r2SCAN+rVV10 gives Pm-3m ScAl3(111) on Fm-3m CoSi2(111) an ideal work of separation (W_sep) of 2.68 J/m2, a shortest nearest-neighbor distance across the interface of 2.47 Å and a ΔΦ (ScAl₃ relative to CoSi₂) of -0.840 eV.
r2SCAN+rVV10 predicts that TaRu (110) (P4/mmm) grown on Ti₃O (0001) (P3̄1c), coincidence cell 2 has an ideal work of separation (W_sep) of 4.82 J/m2, a shortest nearest-neighbor distance across the interface of 2.48 Å and a ΔΦ (TaRu relative to Ti₃O) of -0.0551 eV.
r2SCAN+rVV10 gives erbium (101̄1) (P6₃/mmc) grown on SrCuAs (0001) (P6₃/mmc), coincidence cell 2 (remark: this method failed a lab check: work of separation) an ideal work of separation (W_sep) of 0.695 J/m2.
r2SCAN+rVV10 predicts that K(110) on Ta-ended Ta2N(0001) (ε-Fe2N structure) has a separation work of 1.26 J/m2, a metal–substrate work of adhesion W_a (not exceeding 2σ_metal) of 0.265 J/m2, an equilibrium wetting angle θ_eq of 0 degrees and a film–substrate separation of 3.16 Å.
r2SCAN+rVV10 predicts that copper (100) (Fm3̄m) grown on germanium (100) (Fd3̄m) (remark: this method failed a lab check: work of separation) has an ideal work of separation (W_sep) of 2.13 J/m2.
r2SCAN+rVV10 gives calcium metaniobate (110) (Pbcn) grown on RuAl₂ (101) (Fddd) an ideal work of separation (W_sep) of 1.47 J/m2, a shortest nearest-neighbor distance across the interface of 1.83 Å and an interfacial dipole energy of -0.874 eV.
r2SCAN+rVV10 predicts that F-43m AlP(110) on F-43m CuCl(110) has an ideal work of separation (W_sep) of 1.33 J/m2, a shortest nearest-neighbor distance across the interface of 2.16 Å and an interfacial dipole energy of 0.480 eV.
r2SCAN+rVV10 predicts that Ca₃Ti₂O₇ (110) (Cmc2₁) grown on palladium tetrafluoride (100) (Fdd2) has an ideal work of separation (W_sep) of 1.41 J/m2, a shortest nearest-neighbor distance across the interface of 2.00 Å and an interfacial dipole energy of -4.05 eV.
r2SCAN+rVV10 predicts that lanthanum oxybromide (001) (P4/nmm) grown on platinum diarsenide (100) (Pa3̄) has an ideal work of separation (W_sep) of 0.643 J/m2, a shortest nearest-neighbor distance across the interface of 2.73 Å and an interfacial dipole energy of -0.390 eV.
r2SCAN+rVV10 predicts that indium(III) selenide (101̄0) (P6₁) grown on silver thiophosphate (100) (Pmn2₁), coincidence cell 2 has an ideal work of separation (W_sep) of 0.609 J/m2, a shortest nearest-neighbor distance across the interface of 2.51 Å and an interfacial dipole energy of 0.0948 eV.
r2SCAN+rVV10 predicts that gallium oxide (0001) (R3̄c) grown on tungsten diselenide (0001) (P6₃/mmc) has an ideal work of separation (W_sep) of 0.440 J/m2, a shortest nearest-neighbor distance across the interface of 2.86 Å and an interfacial dipole energy of 0.761 eV.
r2SCAN+rVV10 gives barium magnesium niobate (0001) (P3̄m1) grown on molybdenum disulfide (0001) (R3m) an ideal work of separation (W_sep) of 0.502 J/m2, a shortest nearest-neighbor distance across the interface of 2.81 Å and an interfacial dipole energy of -0.878 eV.
r2SCAN+rVV10 predicts that gallium oxide (100) (C2/m) grown on lanthanum copper oxyselenide (100) (P4/nmm) has an ideal work of separation (W_sep) of 0.769 J/m2, a shortest nearest-neighbor distance across the interface of 2.01 Å and an interfacial dipole energy of 0.836 eV.
r2SCAN+rVV10 predicts that tantalum(V) nitride (001) (Cmcm) grown on barium molybdate (101) (I4₁/a), coincidence cell 2 has an ideal work of separation (W_sep) of 1.19 J/m2, a shortest nearest-neighbor distance across the interface of 2.03 Å and an interfacial dipole energy of 1.56 eV.
r2SCAN+rVV10 predicts that Pm-3m ZrRu(110) on Fd-3m SrPd2(110) has an ideal work of separation (W_sep) of 2.92 J/m2, a shortest nearest-neighbor distance across the interface of 2.56 Å and a ΔΦ (ZrRu relative to SrPd₂) of 0.505 eV.
r2SCAN+rVV10 gives Pm-3m YB6(111) on Pm-3m YPt3(111) an ideal work of separation (W_sep) of 4.37 J/m2, a shortest nearest-neighbor distance across the interface of 2.23 Å and a ΔΦ (YB₆ relative to YPt₃) of -0.171 eV.
r2SCAN+rVV10 gives ruthenium aluminide (100) (Pm3̄m) grown on aluminum (100) (Fm3̄m), coincidence cell 2 an ideal work of separation (W_sep) of 4.93 J/m2, a shortest nearest-neighbor distance across the interface of 2.39 Å and a ΔΦ (RuAl relative to Al) of 0.181 eV.
r2SCAN+rVV10 gives barium titanate (112̄0) (R3m) grown on indium phosphide (110) (F4̄3m) an ideal work of separation (W_sep) of 1.13 J/m2, a shortest nearest-neighbor distance across the interface of 2.21 Å and an interfacial dipole energy of -1.87 eV.
r2SCAN+rVV10 predicts that Fd-3m ScNi2(111) on P63/mmc Ru(0001) has an ideal work of separation (W_sep) of 4.89 J/m2, a shortest nearest-neighbor distance across the interface of 2.49 Å and a ΔΦ (ScNi₂ relative to Ru) of -0.280 eV.
r2SCAN+rVV10 predicts that BL TiTeSe₄ (remark: this method failed a lab check: work of separation) has a work of adhesion (W_ad) of 0.292 J/m2.
r2SCAN+rVV10 gives LaZn (110) (Pm3̄m) grown on cadmium sulfide (110) (F4̄3m) (remark: this method failed a lab check: work of separation) an ideal work of separation (W_sep) of 1.80 J/m2.
r2SCAN+rVV10 gives barium titanate (112̄0) (R3m) grown on tin dioxide (100) (P4₂/mnm) an ideal work of separation (W_sep) of 1.50 J/m2, a shortest nearest-neighbor distance across the interface of 2.01 Å and an interfacial dipole energy of -1.79 eV.
r2SCAN+rVV10 predicts that LiC (101) (Immm) grown on rubidium bromide (100) (Fm3̄m) has an ideal work of separation (W_sep) of 0.243 J/m2, a shortest nearest-neighbor distance across the interface of 2.73 Å and an interfacial dipole energy of 0.403 eV.
r2SCAN+rVV10 gives R-3c RhF3(0001) on P4/mmm Ca3BN3(110) an ideal work of separation (W_sep) of 3.09 J/m2, a shortest nearest-neighbor distance across the interface of 1.84 Å and an interfacial dipole energy of 3.67 eV.